Simulation summary

When a neutral H vacancy in delta-TiH2 (Fm-3m) (48-atom cell, H-rich) is calculated with PET-OMat-S (machine-learned potential), the defect formation energy is 0.80 eV.